Computed values

Q: What does r²SCAN+D3(BJ) give for VNb3Se2 (#99)?
A: The lattice constant a is 3.334 Å, the lattice constant c is 9.752 Å, the density is 7.469 g/cm³, the mean distance to the nearest neighbour is 2.668 Å and the mean distance from V to its 14 nearest neighbours is 2.959 Å.